| Crystal | Symmetry | Case | Functional | Remark | Result |
|---|---|---|---|---|---|
| monoclinic Zn<sub>3</sub>S<sub>2</sub>Se | Cm, #8 | +1.2% biaxial strain in the (11-20) plane ({110} of the parent cubic lattice) | DFT (r2SCAN) | - | calculated widest band gap in the vicinity of the Fermi level 1.809 eV; calculated energy of the lowest unoccupied state relative to the highest occupied state 1.809 eV |
| monoclinic YBi<sub>2</sub>SbS<sub>6</sub> | Cm, #8 | atomically thin sheet, thickness of 2 layers | PBE+rVV10L | doubtful | ionization energy 5.7 eV |
| monoclinic GeSiN<sub>2</sub>O | P2<sub>1</sub>, #4 | (001) surface plane, 19.2 Å thin film | r2SCAN+D3(BJ)-ATM | - | ionization energy 6.7 eV |
| rhombohedral InGaO<sub>3</sub> | R-3, #148 | (0001) surface plane, 4.8 Å thin film | DFT-PBEsol | doubtful: it includes the strain energy of another functional's geometry | E<sub>surf</sub> 1.3 J/m2 |
| monoclinic Sn<sub>2</sub>GeSe<sub>6</sub> | C2/m, #12 | - | r2SCAN+rVV10 | doubtful: it includes the strain energy of another functional's geometry | formation energy per atom -0.3 eV per atom |
| rhombohedral ordered CoGe<sub>0.25</sub>Si<sub>0.75</sub> | R3, #146 | neutral cobalt vacancy (VCo) (next to 6 Co, 2 Ge and 5 Si), 32 atoms per supercell | DFT (LDA) | - | mean outward displacement of first-shell atoms from the defect site -0.033 Å; maximum atomic displacement in the host lattice 0.113 Å |
| hexagonal ordered In<sub>0.5</sub>Ga<sub>0.5</sub>Se | P6<sub>3</sub>mc, #186 | atomically thin sheet, thickness of 3 layers | PBE+D3(BJ) | doubtful | ionization energy 5.7 eV |
| trigonal Hf<sub>3</sub>SSe<sub>5</sub> | P3m1, #156 | tin substitutional on hafnium (SnHf) (site 1 of 3), 1 in every 12 substituted | PBE+D3(BJ) | - | calculated energy of the lowest unoccupied state relative to the highest occupied state 0.000 eV |
| 3R-MoS2 | R3m | - | HSE06@PBE | - | calculated bandgap 1.4 eV |
| tetragonal ScNbO<sub>4</sub> | I4<sub>1</sub>/a, #88 | (001) surface plane, 10.6 Å thin film | DFT-PBEsol | - | EA 4.4 eV |
| HfZr3Se8 | P-3m1 | sheet, 2 layers | PBE+D3(BJ) | - | average distance from each atom to its closest neighbor 2.679 Å; distance between the outermost atomic planes 9.240 Å; mean interlayer distance 6.058 Å |
| orthorhombic In<sub>4</sub>Al<sub>4</sub>AsP<sub>3</sub>Bi<sub>4</sub> | Imm2, #44 | - | DFT-PBEsol | - | mass density 5.706 g/cm^3; average distance from each atom to its closest neighbor 2.551 Å; lattice parameter a 8.520 Å; b lattice parameter 8.707 Å; unit-cell parameter c 12.32 Å; average distance d<sub>avg</sub> from As to the 4 nearest atoms 2.588 Å |
| Ta2O5 | Cmmm | N substituting for O (site 3 of 3), 1 in 20 | HSE06@PBE | - | calculated energy of the lowest unoccupied state relative to the highest occupied state 2.482 eV; M<sub>tot</sub> per cell 1 Bohr magnetons; maximum local spin moment 0.248 Bohr magnetons |
| rhombohedral Pb<sub>3</sub>CdS<sub>4</sub> | R-3m, #166 | (11-20) surface plane, 8.2 Å thin film | hybrid DFT (HSE06) | - | ionization energy 5.3 eV |
| tetragonal Cu<sub>4</sub>Zn | I4/m, #87 | - | DFT-PBEsol | - | density of electronic states g(E) within roughly 0.2 eV on either side of the Fermi level 0.295 states/eV per atom |
| Tl2O | - | neutral Tl vacancy in a sheet, 36-atom cell | DFT-PBEsol | - | calculated widest band gap in the vicinity of the Fermi level 0.754 eV; calculated energy of the lowest unoccupied state relative to the highest occupied state 0.000 eV |